Mo(110)-(2×1) with 0.5 ML of O in threefold hollow sites, surface Mo atom (bonded to O and 10 Mo, and to Cl of the adsorbate; 1.1 Å below the adsorbate-free surface's top heavy atom; one of 2 alike) beside reacted AlCl3 (split into AlCl2 (on O) and Cl (on Mo)), coverage 0.89 per nm² | PBEsol ΔSCF on r2SCAN+rVV10 geometries (remark: its lab check passed, but had no case like this; other products may be lower) | BE(Mo 3d5/2) relative to the Fermi edge with single-line experimental calibration 228.08 eV | Mo 3d5/2 core-level shift with respect to the substrate line 0.18 eV
MgO(111) after surface hydroxylation, with 13.1 OH/nm² in bridging positions, Mo atom (in ClMoO2; bonded to 2 O and Cl, and to 3 O of the surface) of the adsorbed product of the step O-H* + MoO2Cl2 → O-MoO2Cl* + HCl, coverage 1.09 per nm² | r2SCAN ΔSCF on r2SCAN+rVV10 geometries (remark: its lab check passed, but had no case like this; its calibration, in a metal, may not carry over; the product may have lower forms; less sure, as electrons probably drifted into a level that the hole pulls down; functionals disagree widely; less sure for a transition metal in a compound) | Mo 3d5/2 core ionization energy (relative to the vacuum level of the surface with no adsorbate, calibrated using one experimental peak) 234.85 eV
Ru(0001) (clean surface), Mo atom (in MoO2; bonded to 2 O, and to 2 Ru of the surface) of the adsorbed product of the step MoO2Cl* → MoO2* + Cl* (earlier: MoO2Cl2 dissociates at its bond to Cl), coverage 0.99 per nm² | PBEsol ΔSCF on r2SCAN+rVV10 geometries (remark: its lab check passed, but had no case like this; its calibration, in a metal, may not carry over; the product may have lower forms; less sure for a transition metal in a compound) | BE(Mo 3d5/2) relative to the Fermi edge with single-line experimental calibration 228.57 eV
bare β-Ga2O3(010), Mo atom (in ClMoO2; bonded to 2 O and Cl, and to 2 O of the surface) of the adsorbed product of the step MoO2Cl2 → MoO2Cl* + Cl*, coverage 0.73 per nm² | PBEsol ΔSCF on r2SCAN+rVV10 geometries (remark: its lab check passed, but had no case like this; the surface is metastable, as it has a lower form; its calibration, in a metal, may not carry over; the product may have lower forms; less sure, as electrons probably drifted into a level that the hole pulls down; functionals disagree widely; less sure for a transition metal in a compound) | Mo 3d5/2 core ionization energy (relative to the vacuum level of the surface with no adsorbate, calibrated using one experimental peak) 237.93 eV
metal-insulator-metal stack (amorphous Al$_{2}$O$_{3}$, Mo(110) electrodes, O excess of 6.2 atoms/nm²), Mo atom (bonded to 1 O at 2.08 Å and 8 Mo at 2.56 to 3.20 Å; in the electrode's outer plane) in a stack | LAK ΔSCF on r2SCAN geometries (remark: atoms' shifts narrowly missed their lab check; one small model of the interface; the stack has a lower, rebuilt form) | Mo 3d5/2 XPS peak position in binding energy (E$_{F}$ = 0, calibrated to one measured peak) 228.11 eV | Mo 3d CLS vs. mean BE inside the electrode -0.01 eV
bare Cu(111), Mo atom (in Cl4Mo; bonded to 4 Cl, and to 3 Cu of the surface) of the adsorbed product of the step MoCl5 → MoCl4* + Cl*, coverage 1.14 per nm² | PBEsol ΔSCF on r2SCAN+rVV10 geometries (remark: its lab check passed, but had no case like this; its calibration, in a metal, may not carry over; the product may have lower forms; about the mean of a spin-split line; less sure for a transition metal in a compound) | BE(Mo 3d5/2) relative to the Fermi edge with single-line experimental calibration 228.00 eV
(0001)-oriented hexagonal La$_{2}$O$_{3}$ with a hydroxylated surface carrying 10.0 OH sites per nm², Mo atom (in ClMoO2; bonded to 2 O and Cl, and to 2 O of the surface) of the adsorbed product of the step O-H* + MoO2Cl2 → O-MoO2Cl* + HCl, coverage 0.83 per nm² | PBEsol ΔSCF on r2SCAN+rVV10 geometries (remark: its lab check passed, but had no case like this; one of several forms of this termination; the surface is metastable, as it has a lower form; its calibration, in a metal, may not carry over; the product may have lower forms; a little less sure, as it converged slowly; less sure for a transition metal in a compound) | Mo 3d5/2 core ionization energy (relative to the vacuum level of the surface with no adsorbate, calibrated using one experimental peak) 235.46 eV
W(110) (clean surface), Mo atom (in MoO2; bonded to 2 O, and to 3 W of the surface) of the adsorbed product of the step MoO2Cl* → MoO2* + Cl* (earlier: MoO2Cl2 dissociates at its bond to Cl), coverage 0.88 per nm² | PBEsol ΔSCF on r2SCAN+rVV10 geometries (remark: its lab check passed, but had no case like this; its calibration, in a metal, may not carry over; the product may have lower forms; less sure for a transition metal in a compound) | BE(Mo 3d5/2) relative to the Fermi edge with single-line experimental calibration 227.34 eV